Formula & Space group & System & Functional & Remark & Result \\
\hline
surface step Si2H6* + Br* → SiH3SiH2* + HBr* on Si-terminated tetragonal MoSi2(112) with 6.5 Br per nm² already adsorbed & - & surface cell area 1.24 nm² & rev-vdW-DF2 & the layer has a lower arrangement that the search missed; the barrier may be too high, as the path starts above the reactants' lowest state; the surface itself rearranges; the layer rearranges into a higher form than its reference, and a lower one may exist & Si-H distance in the transition state (breaking bond) 1.88 Å; H-Br distance in the transition state (forming bond) 1.71 Å; magnitude of the transition state's imaginary frequency (rigid slab) 531 cm-1; net Bader charge on the adsorbate in the transition state -0.12 e; zero-point correction to the forward barrier -0.10 eV \\
amorphous HfF4 & - & ligand transfer F* + Sn(acac)2 → acac* + SnF(acac), which hands acac to a top Hf atom (originally bonded to 6 F), 1.39 nm² surface cell & HSE06-D3(BJ)//r²SCAN+rVV10 & not checked against measurements; one site of one small amorphous model & reaction energy (from the separated reactants to the separated products) -1.22 eV \\
CH3 loss from Si(CH3)2(OC(CF3)(CHC(CF3)(O)))* to give Si(CH3)(OC(CF3)(CHC(CF3)(O)))* and CH3* on Cu(111) & - & - & r²SCAN+rVV10//rev-vdW-DF2 & the same calculation in rev-vdW-DF2 missed its lab check & activation barrier from the adsorbed reactant 1.01 eV \\
the gas-phase protolysis SiF2(CH3)(N(CH3)2) + HF → SiF3N(CH3)2 + CH4 & - & - & ωB97X-D3(BJ) & - & Si-F distance (new bond in the first product) 1.58 Å; Si-F Mayer bond order (new bond in the first product) 1.15; Hirshfeld charge on the Si in the first product 0.60 e; H-C distance (new bond in the second product) 1.10 Å; H-C Mayer bond order (new bond in the second product) 1.00 \\
monoclinic zirconium(IV) oxide & - & nearest-neighbor Ge_{Zr}–Nb_{Zr} pair, charge -1, atom: Nb with 7 O at 1.92 to 2.30 Å, part of the defect & HSE06 ΔSCF on r²SCAN geometries & such values missed their lab check, which had only other elements; less sure, as charge may have moved towards the hole & core-level Nb 3d binding-energy shift (relative to Nb on Zr's site at charge +1) -0.90 eV \\
polar Pca2₁ ZrO2 containing Ca on 6.25% of cation sites together with compensating O-site vacancies on 3.12% of O sites & - & (111) film, equibiaxial strain 0%, one SQS realization (Zr30Ca2O62), lowest unconstrained path found for polarization switching in 32 f.u. & HSE06 on r²SCAN+rVV10 geometries & the polar phase is strongly distorted & computed band gap (at the transition state) 4.88 eV \\
wolfram & Pm-3n & Cr diffusing interstitially & PBEsol on r²SCAN geometries & the same calculation in r2SCAN missed its lab check & energy of the highest saddle above the substitutional guest 6.11 eV \\
hydroxylated monoclinic HfO2(-111) with terminal and bridging OH densities of 2.3 and 2.3 nm⁻² respectively & - & band of the C-H stretch of CH2 bonded to Al and C (the lower in wavenumber of 2 such; one mode per cell) at the reacting site after the step O-H* + AlEt3 → O-AlEt2* + C2H6, cell area 1.3 nm² & rev-vdW-DF2 & such values missed their lab check in r2SCAN+rVV10; the product may have lower forms & harmonic wavenumber 2824 cm-1 \\